{"compound": "V3Cr2B12", "space_group": "R-3m", "method": "r²SCAN", "E_form [eV per atom]": -0.51}
{"compound": "LiMn6In2Sn4", "space_group": "Amm2", "method": "r²SCAN", "density [g/cc]": 6.97, "atomisation energy per atom [eV per atom]": 3.07, "electronic DOS g(E_F) [per eV per atom]": 0.454}
{"compound": "rhombohedral HfSi2C3", "space_group": "R3m", "method": "GGA-PBE", "total magnetic moment per atom [μ_B/atom]": 0.00}
{"compound": "LiVF3", "space_group": "R3c", "method": "GGA-PBE", "volume [A^3/atom]": 11.3}
{"compound": "NaBiHf2O6", "space_group": "Pc", "method": "r²SCAN", "density [g/cc]": 8.49, "formation energy with respect to competing phases [meV per atom]": 14, "atomisation energy per atom [eV per atom]": 6.18}
{"compound": "ScBr3", "space_group": "R-3", "method": "r²SCAN", "ion-clamped dielectric constant (r²SCAN)": 3.88}
{"compound": "cubic Cu3MnCr4O12", "space_group": "Im-3", "method": "r²SCAN", "volume [A^3/atom]": 9.3}
{"compound": "hexagonal B2O3 (boron trioxide)", "space_group": "P6_3/m", "method": "r2SCAN+rVV10", "total magnetic moment per atom [μ_B/atom]": 0.00}
{"compound": "hexagonal BaPd2Ag3", "space_group": "P6/mmm", "method": "r²SCAN", "E_form [eV per atom]": -0.33}
{"compound": "zinc-blende CuCl", "space_group": "F-43m", "experiment": "density 4.14 g/cm³ (nantokite, measured specific gravity), cohesive energy 143 kcal/mol (four-coordinate structure)", "method": "r²SCAN", "density [g/cc]": 4.28, "atomisation energy per atom [eV per atom]": 3.15}
{"compound": "tetragonal Mn3Rh4Al", "space_group": "P4/mmm", "method": "r²SCAN", "calculated band gap E_g [eV]": 0.00}
{"compound": "tetragonal NaCuS2", "space_group": "P4/nmm", "method": "r²SCAN", "E_form [eV per atom]": -0.54}
{"compound": "tetragonal NaGaS2", "space_group": "I-42d", "method": "r2SCAN+rVV10", "density [g/cc]": 2.92, "atomisation energy per atom [eV per atom]": 3.71}
{"compound": "tetragonal Hf2Ta3C3N2", "space_group": "I4/mmm", "method": "r²SCAN", "atomisation energy per atom [eV per atom]": 8.05, "electronic DOS g(E_F) [per eV per atom]": 0.29}
{"compound": "tetragonal Na2Ba2GdBi3", "space_group": "I4cm", "method": "the learned potential PET-OMATPES, at its own relaxed structure and not DFT's", "MLIP-optimized volume [A^3/atom]": 35.33, "formation energy E_f from a purely MLIP-based relaxation [eV per atom]": -0.844, "energy above the hull after geometry optimization with a machine-learning force field alone [meV per atom]": 180}
{"compound": "orthorhombic ScMn2FeIr4", "space_group": "Cmmm", "method": "r²SCAN", "maximum magnetic moment on an individual atom [μB]": 3.76, "magnetization [T]": 1.31, "magnitude of the spin polarisation P at the Fermi energy [%]": 88, "energy advantage of parallel spin alignment over the best alternative arrangement [meV per magnetic atom]": 13}
{"compound": "Ni2BrCl3", "space_group": "R-3m", "method": "r2SCAN+U", "maximum magnetic moment on an individual atom [μB]": 1.68, "magnetization [T]": 0.36, "energy advantage of parallel spin alignment over the best alternative arrangement [meV per magnetic atom]": 2}
{"compound": "scheelite-type barium molybdate", "space_group": "I4_1/a", "experiment": "formation enthalpy -373.8 kcal/mol (298 K)", "method": "r2SCAN+U", "E_form [eV per atom]": -2.67}
{"compound": "orthorhombic V2Cr4GeSe", "space_group": "Pmmm", "system": "non-spin-polarized", "method": "GGA-PBE", "volume [A^3/atom]": 12.4}
{"compound": "MgGeTeO6", "space_group": "P312", "method": "GGA-PBE", "calculated band gap E_g [eV]": 2.42}
{"compound": "hexagonal Sc7Sn2B10", "space_group": "P-6m2", "method": "GGA-PBE", "calculated band gap E_g [eV]": 0.00}
{"compound": "rhombohedral Th2ReOs3", "space_group": "R-3m", "method": "r2SCAN, from the elastic constants", "compressional wave speed in the polycrystal [km s⁻¹]": 3.95, "polycrystalline shear wave velocity v_s [km s⁻¹]": 1.61, "Debye characteristic temperature from elastic data [K]": 200}
{"compound": "trigonal Ni2Ga2S5", "space_group": "P-3m1", "method": "r²SCAN", "density [g/cc]": 4.14, "formation energy with respect to competing phases [meV per atom]": 3, "atomisation energy per atom [eV per atom]": 3.98}
{"compound": "tetragonal LiSrAs", "space_group": "P4/nmm", "method": "r²SCAN", "density [g/cc]": 4.02, "formation energy with respect to competing phases [meV per atom]": 6, "atomisation energy per atom [eV per atom]": 3.28}
{"compound": "PbO2", "space_group": "Pnma", "experiment": "PbO2 (tetragonal, P42/mnm): formation enthalpy -277 kJ/mol, or -0.957 eV/atom", "method": "GGA-PBE", "E_form [eV per atom]": -0.66}
{"compound": "NiTe3", "space_group": "R-3c", "method": "r2SCAN+rVV10", "total magnetic moment per atom [μ_B/atom]": 0.00}
{"compound": "cubic Ca13Ni6", "space_group": "Im-3", "method": "r²SCAN", "density [g/cc]": 2.59, "atomisation energy per atom [eV per atom]": 2.89, "electronic DOS g(E_F) [per eV per atom]": 0.485}
{"compound": "orthorhombic Cs5S2Cl", "space_group": "Pna2_1", "method": "r2SCAN+rVV10", "K_0 [GPa]": 14}
{"compound": "cubic RhAl3", "space_group": "Pm-3n", "method": "GGA-PBE", "total magnetic moment per atom [μ_B/atom]": 0.00}
{"compound": "cubic Be2ScF7", "space_group": "Pa-3", "method": "an optimally tuned hybrid", "calculated band gap E_g [eV]": 14.01}
{"compound": "olivine LMP", "experiment": "density 3.4 g/cm³ (theoretical (crystallographic) density)", "method": "r2SCAN+U", "density [g/cc]": 3.46, "formation energy with respect to competing phases [meV per atom]": -14}
{"compound": "cubic Rb2MgSi4", "space_group": "F-43m", "method": "r²SCAN", "density [g/cc]": 2.47, "formation energy with respect to competing phases [meV per atom]": 40, "atomisation energy per atom [eV per atom]": 3.20}